Formula	System	Method	Remark	Result
Si(CH3)2(N(C(CH3)(NCH3))(CH3))(ads) on iridium (111)	-	r2SCAN+rVV10//rev-vdW-DF2	the same calculation in rev-vdW-DF2 missed its lab check	formation energy (against CH4(g), NH3(g), SiH4(g) and H2(g)) 1.74 eV
CH3CCHC adsorbed on the Ni/Si-terminated NiSi(111) surface	-	rev-vdW-DF2	this method missed its lab check	formation energy (against CH4(g) and H2(g)) 3.79 eV
CH2C(CH)CH2 adsorbed on Ru(10-11)	-	rev-vdW-DF2	this method missed its lab check	formation energy (against CH4(g) and H2(g)) 2.56 eV
hydrogen interstitial in low-density a-InGaZnO4 with a density of 5.24 g cm⁻³	mean over sites, Fermi level at the conduction band minimum, against ½H2	HISS	a learned potential made the glass; not checked against measurements; some of its traps are shallow in r2SCAN, and may ionise in a larger cell	formation energy (charge -1) 0.00 eV
H adatom on Mo(321) already carrying 16.2 Si atoms/nm²	supercell area of 1.11 nm²	r2SCAN+rVV10//rev-vdW-DF2	the same calculation in rev-vdW-DF2 missed its lab check on clean surfaces	formation energy (against H2(g)) -0.30 eV; change in adsorption energy from the clean surface (positive if weaker) 0.60 eV
F_i in a-In-Ga-Zn-O (In:Ga:Zn = 1:3:2)	fluoride site at q = -1, bond lengths F–Ga 2.04 Å and F–In 2.24 Å, E_F at the CBM, referenced to ½F2	HSE06 (relaxed in HSE06)	a learned potential made the glass; not checked against measurements; one site in one model	formation energy (charge -1) -3.59 eV
adsorbed AlH(N(CH3)2) on CoAl(110) with Al/Co termination	-	r2SCAN+rVV10//rev-vdW-DF2	the same calculation in rev-vdW-DF2 missed its lab check; the slab's lower magnetic state isn't used	formation energy (against Al(s), CH4(g), NH3(g) and H2(g)) -0.64 eV
interstitial O in amorphous Ga-Zn oxide (Ga:Zn = 2:1)	at a site where it rests at charge 0 as a peroxide ion, with O bonded to Ga at 1.90 Å, Zn at 2.15 Å, Zn at 2.31 Å, and O bonded to Zn at 2.01 Å, Zn at 2.04 Å, Fermi level at the conduction band minimum, against ½O2	DFT (r2SCAN)	a learned potential made the glass; not checked against measurements, and a related check on crystals missed; a single hole may be bound too weakly; one site in one model	formation energy (charge -1) -0.62 eV
extra H atom at an interstitial site near the amorphous HfO2/amorphous In3GaZn2O8 interface	6.2 Å from interface 2 in a-HfO2, bonded to 1 O for q = +1 and to 3 Hf for q = -1, E_F at the VBM of a-In3GaZn2O8, relative to H2 molecules	hybrid DFT (HSE06)	one site in one model; the H stays a proton, with its electrons on the stack's own atoms; a charge may be bound only by the small cell; not checked against measurements	formation energy (charge 0) 2.68 eV
CHCHCHCCH on the silicon-terminated IrSi(011) surface, Miller index referred to axes b < a < c	-	RPBE//rev-vdW-DF2	the same calculation in rev-vdW-DF2 missed its lab check	formation energy (against CH4(g) and H2(g)) 7.34 eV
CH3NCCH–ScSi(010) adsorption system (scandium/silicon surface termination, Miller indices in the c < a < b setting)	-	rev-vdW-DF2	this method missed its lab check	formation energy (against CH4(g), NH3(g) and H2(g)) 2.59 eV
incorporated water (one molecule, as H2O or two hydroxyls) in amorphous In-Ga-Zn-O with [In]:[Ga]:[Zn] = 3:2:1	at a site beside a void where it rests at charge 0 as two hydroxyls, with O bonded to Ga at 1.96 Å, In at 2.11 Å, and O bonded to Ga at 2.01 Å, Zn at 2.15 Å, In at 2.28 Å, Fermi level at the conduction band minimum, against water vapour	DFT (r2SCAN)	a learned potential made the glass; not checked against measurements, and a related check on crystals missed; without dispersion; one site in one model	formation energy (charge 0) -1.54 eV
Rh(cyclo[CCHCHCHCH])(C2H4)2 adsorbed on Rh(111)	-	r2SCAN+rVV10//rev-vdW-DF2	the same calculation in rev-vdW-DF2 missed its lab check; the slab's lower magnetic state isn't used	formation energy (against Rh(s), CH4(g) and H2(g)) 8.42 eV
TaNBr adsorbed on (10-11)-oriented ε-TaN terminated by nitrogen atoms	-	optB88-vdW//rev-vdW-DF2	the same calculation in rev-vdW-DF2 missed its lab check	formation energy (against Ta(s), HBr(g), NH3(g) and H2(g)) -3.29 eV
interstitial carbon near the 4H-SiC(1-100)/SiO2 interface	0.9 Å into the 4H-SiC from interface 1, bonded to 3 C at charge +2, bonded to 3 C + 1 Si at charge -4, Fermi level at the VBM of 4H-SiC, against graphite	DFT (r2SCAN)	one site in one model; includes a wider rearrangement of the stack; not checked against measurements	formation energy (charge +2) 1.93 eV
Co(CH2CHCH2) on Co(0001)	-	RPBE//rev-vdW-DF2	the same calculation in rev-vdW-DF2 missed its lab check	formation energy (against Co(s), CH4(g) and H2(g)) 4.31 eV